DFT results

Experimentally, CaTiO3 (perovskite, orthorhombic, Pnma) has a formation enthalpy of -1661 kJ/mol, or -3.4423 eV/atom (298 K). With MACE-MPA-0+D3(BJ) (machine-learned potential), we obtain for CaTiO3 (R-3) a ΔHf of -3.35 eV per atom.
With optPBE-vdW, we obtain for VMo (Imma) (remark: doubtful: it includes the strain energy of another functional's geometry) a ΔHf of -0.12 eV per atom.
Calculations on ScAl2Si (I-4m2) with OFR2 yield a ΔHf of -0.38 eV per atom.
Calculations on Ga2Al5P7 (Imm2) with r²SCAN yield a ΔHf of -0.68 eV per atom.
Calculations on ordered Hf1.5Ti0.5CN (P4mm) with SCAN yield a ΔHf of -1.55 eV per atom.
Calculations on CaAg2S2 (P-3m1) with WC yield a ΔHf of -0.97 eV per atom.
Calculations on ordered WNbS0.5Se3.5 (P3m1) with DFT-LDA (remark: doubtful: it includes the strain energy of another functional's geometry) yield a ΔHf of -0.75 eV per atom.
With DFT-LDA, we obtain for Rb2Sb2SSe3 (P1) (remark: doubtful: it includes the strain energy of another functional's geometry) a ΔHf of -0.67 eV per atom.
Calculations on CaMg2Pt3 (P4/mmm) with r²SCAN yield a ΔHf of -0.87 eV per atom.
Calculations on ordered PbS0.25Se0.25Te0.5 (R3m) with BLYP yield a ΔHf of -0.53 eV per atom.
Calculations on LaZnSi (P4/nmm) with revTPSS yield a ΔHf of -0.37 eV per atom.
Calculations on ScKTe2 (R3m) with mBEEF yield a ΔHf of -1.33 eV per atom.
Calculations on YInSTe (R3m) with GGA-PBEsol yield a ΔHf of -1.18 eV per atom.
With DFT-LDA, we obtain for VMoSe3Te (P3m1) (remark: doubtful: it includes the strain energy of another functional's geometry) a ΔHf of -0.57 eV per atom.
With SevenNet-l3i5 (machine-learned potential), we obtain for HfNbGaC (P-3m1) a ΔHf of -0.66 eV per atom.
With r2SCAN+SOC, we obtain for MoRu2IrAl2 (I4mm) a ΔHf of -0.62 eV per atom.
With r2SCAN+rVV10, we obtain for ZrTeSe4 (C2/m) (remark: doubtful: it includes the strain energy of another functional's geometry) a ΔHf of -0.77 eV per atom.
Calculations on YBiO2Se (Cmcm) with HSE yield a ΔHf of -2.08 eV per atom.
Calculations on HgGa4Sb4S (R3m) with r²SCAN yield a ΔHf of -0.26 eV per atom.
Calculations on Y2GeS (R-3m) with HSE yield a ΔHf of -1.66 eV per atom.
With r²SCAN, we obtain for AgBGeO4 (I-4) a ΔHf of -1.72 eV per atom.
With HSE06+D3(BJ), we obtain for TlSbS3 (Cmc2_1) a ΔHf of -0.27 eV per atom.
With HSE, we obtain for BaNiCu (P-6m2) (remark: doubtful: it includes the strain energy of another functional's geometry) a ΔHf of 0.11 eV per atom.
When MgTiO3 (R-3) is measured, the formation enthalpy is -1572.6 kJ/mol, or -3.2598 eV/atom (trigonal, 298 K). Calculations on geikielite (MgTiO3) with MS0 yield a ΔHf of -3.21 eV per atom.
With r²SCAN, we obtain for TaTiSn2C4 (P3m1) a ΔHf of 0.30 eV per atom.
With LAK, we obtain for Sr3ZnN2O (P4/mmm) (remark: doubtful: it includes the strain energy of another functional's geometry) a ΔHf of -1.36 eV per atom.
With GGA-PBEsol, we obtain for Ba3Hf2PbO9 (P-3m1) a ΔHf of -2.88 eV per atom.
Calculations on KZnSb (F-43m) with r2SCAN+D3(BJ) yield a ΔHf of -0.24 eV per atom.
Calculations on ordered Hf0.5Ti0.5Al3 (P4/mmm) with SCAN (remark: doubtful: it includes the strain energy of another functional's geometry) yield a ΔHf of -0.40 eV per atom.
Calculations on BeZn2O3 (Imm2) with MACE-MPA-0+D3(BJ) (machine-learned potential) yield a ΔHf of -1.96 eV per atom.
With WC, we obtain for Ga5As2Sb3 (R3m) a ΔHf of -0.17 eV per atom.
With GGA-PBEsol, we obtain for VPdSi (P6_3/mmc) a ΔHf of -0.46 eV per atom.